Calculated properties

With r2SCAN meta-GGA, we obtain for Gd3AlO [Pm-3m] a magnetic moment of 0.00 Bohr magnetons per atom. With r2SCAN+rVV10, we obtain for the (111) face of Sc2GaS [Cmcm] a vacuum work function of 3.70 eV. Calculations on the (0001) face of Bi2In2S5 [P-3m1] with r2SCAN+rVV10 yield a vacuum work function of 4.93 eV. Calculations on Y2GeO5 [C2/c] (temperature: 300) with r2SCAN meta-GGA yield a lattice contribution to the thermal conductivity at 300 K, maximized over direction (Boltzmann equation, r2SCAN functional) of 3.36 W/mK, an isotropic average of the lattice thermal conductivity tensor at 300 K without isotopic disorder (phonon Boltzmann equation, r2SCAN meta-GGA) of 3.23 W/mK, a four-phonon scattering fraction for heat-carrying modes at 300 K from the Boltzmann transport equation with r2SCAN of 8.2 %, a Λ at κ_cum/κ_L = 0.5 (r2SCAN phonon BTE, 300 K) of 21.2 nm, a r2SCAN phonon thermal conductivity in the a direction at 300 K from Boltzmann transport theory of 3.28 W/mK and a lattice thermal conductivity along the b axis at 300 K (BTE, r2SCAN) of 3.36 W/mK.